DFT results

At the HSEsol level, W₂Co₃Pt₄(110) [#12] (slab thickness = 10.3 Å) shows a density of electronic states g(E) within roughly 0.2 eV on either side of the Fermi level of 0.322 states/eV per atom, a spin polarization P close to the Fermi level of 3.15 % and a largest on-site spin moment of 2.053 Bohr magnetons.

According to HSE06 hybrid DFT, a substitutional cadmium impurity at the thallium site (Cd_Tl) in Tl₂ZrBr₆ [#12] (1 in every 8 substituted) (remark: doubtful: it includes the strain energy of another functional's geometry) has an energy of substitution of 1.62 eV.

According to HSE06 hybrid DFT, a substitutional nitrogen impurity at the oxygen site (N_O) (site 2 of 3) in BaHfAs₂O₈ [#12] (1 in every 24 substituted) has a calculated E_gap (HOMO-LUMO) of 2.859 eV, a M_tot per cell of 1 Bohr magnetons and a largest on-site spin moment of 0.587 Bohr magnetons.

According to MACE-MPA-0 (machine-learned potential), CdZnS₂ [#156] has a mean atomic volume of 23.1 Å3/atom.